Simulation summary

Task: estimate the DFT (PBEsol) result for monoclinic Ti₃MoSi₂C₆ (C2).
Answer: volume 12.0 Å^3/atom

Task: estimate the HSEsol result for a sheet of ZrTiSeO5.
Answer: theoretical band gap 1.75 eV

Task: estimate the PBE+D3(BJ) result for the (110) surface of LiF (Fm-3m) (10.1 Å film).
Answer: ionisation energy 7.14 eV
When LiF (Fm-3m) is measured, the ionisation energy is 12 eV (photoemission threshold, Eg + Ea).

Q: What does DFT (PBEsol) give for Cd_Mg (next to 8 Mg) in cubic CaMg₃ (Fm-3m) (site fraction 1/24)?
A: The density of states N(E) averaged over approximately EF ± 0.4 eV is 0.517 states/eV per atom.

Task: estimate the MACE-MPA-0 (machine-learned potential) result for orthorhombic W₃MoSi₈ (Cmmm).
Answer: formation enthalpy -0.40 eV per atom

Q: What does r2SCAN meta-GGA give for the (010) monoclinic GaAlN₂ surface (Cm) (7.9 Å thick film)?
A: The ionisation energy is 5.95 eV.

Q: What does r2SCAN meta-GGA give for orthorhombic K₂Ag₈Te₃Se₃ (Pmm2)?
A: The density of states N(E) averaged over approximately EF ± 0.4 eV is 0.341 states/eV per atom.

Task: estimate the PBE+D3(BJ) result for a 2D sheet of monoclinic HfZrSe₂Te₂ (P2/m) (N = 2 layers).
Answer: cleavage energy 0.50 J/m^2